{"formula": "reaction Hf(CH3)(Cp)* → Hf(CH3)* + (Cp)* on Si-terminated HfSi(210) (axes b < c < a)", "xc": "rev-vdW-DF2", "remark": "this method puts whole depositions too far uphill", "surface reaction energy ΔE, each adsorbate in its own cell [eV]": 1.43}
{"formula": "breakup of surface-bound HCOOH into adsorbed HCO and OH fragments on the (111) face of rhodium already carrying 3.0 CH2CHCH2 per square nanometer", "case": "simulation cell of 1.01 nm² in the surface plane", "xc": "rev-vdW-DF2", "remark": "not checked against measurements", "surface reaction energy ΔE, each adsorbate in its own cell [eV]": -0.16}
{"formula": "the reaction Al(Me-amd)(C2H5)2* → Al(C2H5)2* + Me-amd* on Al-terminated Ni2Al3(10-11)", "case": "Me-amd: N,N'-dimethylacetamidinate", "xc": "r2SCAN+rVV10//rev-vdW-DF2", "remark": "this method puts whole depositions too far uphill", "surface reaction energy ΔE, each adsorbate in its own cell [eV]": -0.30}
{"formula": "reaction Al(N(CH3)2)2Cl* → Al(N(CH3)2)Cl* + N(CH3)2* on Al/Cu-terminated θ-CuAl2(101)", "xc": "optB88-vdW//rev-vdW-DF2", "remark": "this method puts whole depositions too far uphill", "surface reaction energy ΔE, each adsorbate in its own cell [eV]": 0.20}
{"formula": "reaction AlH2Br* → AlHBr* + H* on Al-terminated D023-ZrAl3(110)", "xc": "RPBE//rev-vdW-DF2", "remark": "this method puts whole depositions too far uphill", "surface reaction energy ΔE, each adsorbate in its own cell [eV]": 0.16}
{"formula": "the reaction SiH2Cl* → SiH2* + Cl* on Sc/Si-terminated ScSi(010) (axes c < a < b)", "xc": "RPBE//rev-vdW-DF2", "remark": "not checked against measurements", "surface reaction energy ΔE, each adsorbate in its own cell [eV]": -1.15}
{"formula": "reaction Hf(CH2)(CH3)Cp2* → Hf(CH3)Cp2* + CH2* on Hf/N-terminated HfN(100)", "xc": "RPBE//rev-vdW-DF2", "remark": "this method puts whole depositions too far uphill", "surface reaction energy ΔE, each adsorbate in its own cell [eV]": 1.30}
{"formula": "a-As2Se3", "case": "reaction Se-Se + H2O → Se-OH + H-Se of one molecule with one Se-Se bond, at one typical 2.31 Å bond, attacked Se bonded to 1 Se and 1 As, leaving Se bonded to 1 Se and 1 As at 103° to the bond", "xc": "r2SCAN+rVV10", "remark": "this method missed its lab check on reaction energies; a learned potential made the glass", "product-state energy with the free molecule plus empty glass as the zero of energy (negative = more stable) [eV]": 1.02}